DFT results

PBEsol+D3 run on SnP (110) surface (#107), 10.8 Å thick film finished: computed E_gap = 0.0 eV
EAM (force field) run on Pt2Pd3 (#12) finished: volume per atom = 15 Å³/atom
DFT (PBEsol) run on wurtzite AlP (#186) finished: volume per atom = 20 Å³/atom
PET-MAD-S 1.6 (machine-learned potential) run on MoNbS4 (#187), neutral antisite niobium on the molybdenum sublattice, biaxially strained by -1.2% in the (0001) plane, supercell of 24 atoms, pure-element chemical potentials (remark: doubtful: it includes the strain energy of another functional's geometry) finished: ΔE_f = -0.6 eV
DFT (PBE) run on PbGe (110) surface (#216), 13.6 Å thick film finished: specific surface energy = 0.5 J m-2
PET-MAD-S 1.6 (machine-learned potential) run on Cd8Se3STe4 (#156) finished: formation energy per atom = -0.7 eV per atom
DFT-LDA run on KMnFeAs2 (#67) finished: net magnetic moment μ = 0.5 μ_B/atom
GFN1-xTB (tight binding) run on GeSi15 (#156), boron substituting for silicon (site 1 of 15), 1 of 45 replaced finished: computed largest eigenvalue gap in the neighborhood of the Fermi level = 0.355 eV, computed gap between the highest occupied and lowest unoccupied levels = 0.000 eV